DFT results

The reaction N-H* + butanal → N-(butanal·H)* on β-Si3N4(0001) surface terminated with 6.0 OH nm⁻² and 6.0 NH nm⁻² (1.50 nm² slab cell, gas phase at 10 Pa) was studied in transition-state theory on optB88-vdW//r2SCAN+rVV10 (remark: r2SCAN+rVV10 missed its lab check on sticking probabilities; a lower path may exist; the product can fall back, so it assumes a further step that takes 1 s; the slab has a lower form; with estimated vibrations), where its log10 of the net rate per site in s⁻¹ at 150 °C, ignoring competing reactions equals -26.2, its log10 of the net rate per site in s⁻¹ at 250 °C, ignoring competing reactions equals -24.0, its log10 of the net rate per site in s⁻¹ at 350 °C, ignoring competing reactions equals -22.5 and its log10 of the net rate per site in s⁻¹ at 450 °C, ignoring competing reactions equals -21.4.
Within transition-state theory on r2SCAN+rVV10, the reaction C5HF6O2* + H2O → Hhfac + OH* at a full inhibitor layer of hexafluoroacetylacetone (enol) (bound by Hhfac → C5HO2F6* + ½ H2; 2.5 per nm²) on bare (0001) face of ruthenium (1.57 nm² slab cell, gas phase at 10 Pa) (remark: this method missed its lab check on layers' densities and losses; includes a rearrangement of the surface; the loss may only thin the layer) is found to have a log10 of the net rate per site in s⁻¹ at 150 °C, ignoring competing reactions of -10.6, a log10 of the net rate per site in s⁻¹ at 250 °C, ignoring competing reactions of -7.0, a log10 of the net rate per site in s⁻¹ at 350 °C, ignoring competing reactions of -4.5 and a log10 of the net rate per site in s⁻¹ at 450 °C, ignoring competing reactions of -2.7.